With DFT-PBE, we obtain for AlBiO₃ (I4/mcm) a heat of formation of -2.1 eV atom⁻¹.

With DFT-PBEsol, we obtain for a 2D sheet of Mo₃S₈Ta a heat of formation of -1.0 eV atom⁻¹.

Calculations on a sheet of AlCl3 (C2/m) (1 layer) with DFT (LDA) yield a heat of formation of -1.8 eV atom⁻¹.

Calculations on Mo₂W (Fmmm) with SevenNet-0 (machine-learned potential) yield a heat of formation of 0.0 eV atom⁻¹.

With PET-OMat-S (machine-learned potential), we obtain for Al₂Ga₃InN₆ (C2/m) a heat of formation of -0.3 eV atom⁻¹.

With DFT-r2SCAN, we obtain for O₆Pb₂TiZr (P4mm) a heat of formation of -2.7 eV atom⁻¹.

With DFT-PBEsol, we obtain for AgCo₂Ni (P3m1) a heat of formation of 0.3 eV atom⁻¹.

With r2SCAN+D3(BJ), we obtain for BiSb3STe2Se3 (Cm) (remark: doubtful: it includes the strain energy of another functional's geometry) a heat of formation of -0.2 eV atom⁻¹.

Calculations on GeSi₅Sn₄ (Cm) with DFT-r2SCAN yield a heat of formation of 0.1 eV atom⁻¹.

Calculations on a 2D sheet of Bi₃SbSe₅Te with SevenNet-l3i5 (machine-learned potential) yield a heat of formation of -0.3 eV atom⁻¹.

Calculations on N₅Nb₄Ta (P6̄m2) with DFT-r2SCAN yield a heat of formation of -1.3 eV atom⁻¹.

With DFT-PBEsol, we obtain for FeNiTe₂ (P3̄m1) (remark: doubtful) a heat of formation of -0.1 eV atom⁻¹.